Simulation summary

Calculations on TiAg2Au [Fmmm] with r2SCAN yield a mean interatomic distance between silver and its 12 nearest neighbouring atoms of 2.897 angstrom.
Calculations on Cu2Ag2In [Cm] with r2SCAN yield a mean interatomic distance between silver and its 12 nearest neighbouring atoms of 2.842 angstrom and a mean interatomic distance between copper and its 12 nearest neighbouring atoms of 2.824 angstrom.